Computed values

The etch step Cl2(g) → Cl (held as an anion, near the surface but with no covalent bond to it) + Cl (on the site's own Si and its neighbour Ge), with the surface's Si-Ge parted (the first reaction of Cl2 near the Si-Si back bond of (*Ge)(*GeCl)(*Si)SiCl) on Si0.5Ge0.5(100)-(2×1), with one Cl on each dimer atom (1.22 nm² supercell) was studied in transition-state theory on r2SCAN+rVV10 (remark: this method missed its lab check on barriers; another bond may react more easily; one random arrangement of the alloy), where its log10 of the rate of crossing the barrier in s⁻¹ (from the gas at 1 Torr, per free site, 25 °C) equals -3.8, its log10 of the rate of crossing the barrier in s⁻¹ (from the gas at 1 Torr, per free site, 250 °C) equals -1.1, its log10 of the rate of crossing the barrier in s⁻¹ (from the gas at 1 Torr, per free site, 600 °C) equals 0.5, its log10 of the rate constant of crossing the barrier in s⁻¹ (from the adsorbed state, 25 °C) equals 2.9 and its log10 of the rate constant of crossing the barrier in s⁻¹ (from the adsorbed state, 250 °C) equals 6.7.
Within transition-state theory on r2SCAN+rVV10, the etch step (*O)Si(OH)3 + HCOOH(g) → *OH + Si(OCHO)(OH)3(g) (HCOOH breaking the last Si-O back bond; once the site has reacted with 2 H2O) on amorphous SiO2 with a surface OH concentration of 4.1 × 10¹⁴ cm⁻² (Si site with initial Si-O bond lengths of 1.61, 1.61, 1.63 and 1.65 Å, cleavage of the 1.63 Å bond, 1.45 nm² surface cell) (remark: this method missed its lab check on barriers; a higher saddle may lie on the way; one patch of a glass that a learned potential made; one site of one small amorphous model; the products lie above the transition state; the surface is metastable, as it has a lower form) is found to have a log10 of the rate of crossing the barrier in s⁻¹ (from the gas at 1 Torr, per free site, 250 °C) of -7.0, a log10 of the rate of crossing the barrier in s⁻¹ (from the gas at 1 Torr, per free site, 600 °C) of -4.3, a log10 of the rate constant of crossing the barrier in s⁻¹ (from the adsorbed state, 25 °C) of -15.1, a log10 of the rate constant of crossing the barrier in s⁻¹ (from the adsorbed state, 250 °C) of -3.7 and a log10 of the rate constant of crossing the barrier in s⁻¹ (from the adsorbed state, 600 °C) of 2.4.